In3GaTe4 (I422), -1.5% biaxial strain in the (110) plane / PET-MAD-S 1.6 (machine-learned potential) / volume 31.5 Å3/atom
ZrSiC₂ (P3m1), biaxial ε_∥ = +2%, (0001) plane / MACE-MPA-0 (machine-learned potential) / volume 13.8 Å3/atom